{"compound": "SnGe7Si4", "space_group": "P1", "method": "PET-MAD-S 1.6 (machine-learned potential)", "longitudinal speed of sound in a polycrystal [km/s]": 5.269, "transverse speed of sound in a polycrystal [km/s]": 3.051, "elastic Debye temperature [K]": 355.6}
{"compound": "monoclinic Mg₅TaO₆", "space_group": "C2/m", "method": "r2SCAN", "remark": "doubtful: a missing or small moment may come from starting with too little spin, or none; without LO-TO splitting", "top optical phonon [cm-1]": 577}
{"compound": "Al3NbO7", "space_group": "Cmcm", "method": "PBEsol", "lowest optical phonon at the zone centre (negative if imaginary) [cm⁻¹]": -151.8}
{"compound": "orthorhombic Ag₂HgSiS₂Te₂", "space_group": "Fmm2", "method": "HSE06", "volume [Å³/atom]": 27.5}
{"compound": "cubic TiMo₃", "space_group": "Fm-3m", "method": "HSE06", "remark": "without LO-TO splitting", "top optical phonon [cm-1]": 310}
{"compound": "monoclinic CsKO₂", "space_group": "C2/c", "method": "LDA", "mean electron mass [m_e]": 0.94}
{"compound": "monoclinic Ga₄P₃N", "space_group": "Cm", "method": "LDA", "energy of mixing from GaN and GaP in the P63mc structure [meV/atom]": 166.6}
{"compound": "tetragonal ZnGa₆SiN₈", "space_group": "P-42m", "method": "r2SCAN", "lowest optical phonon at the zone centre (negative if imaginary) [cm⁻¹]": 146.7, "mean lattice thermal conductivity at 300 K [W/(m K)]": 68.52, "lattice thermal conductivity across the c axis at 300 K [W/(m K)]": 69.23, "lattice thermal conductivity along the c axis at 300 K [W/(m K)]": 67.10, "mean lattice thermal conductivity at 300 K with a single isotope of each element [W/(m K)]": 72.67}
{"compound": "ZnHfF6", "space_group": "Fm-3m", "method": "WC", "calculated band gap [eV]": 6.43}
{"compound": "rhombohedral Hf₃O", "space_group": "R-3c", "method": "HSE06", "lowest optical phonon at the zone centre (negative if imaginary) [cm⁻¹]": 97.46}
{"compound": "rhombohedral Cu₃Si₂", "space_group": "R-3m", "system": "[0001]–[1-100] shear strain: +2.25%", "method": "r2SCAN", "lowest optical phonon at the zone centre (negative if imaginary) [cm⁻¹]": 82.71}
{"compound": "cubic CrIr₃", "space_group": "Pm-3m", "system": "+0.75% biaxial strain parallel to (110)", "method": "LDA", "net moment [μB/atom]": 0.28}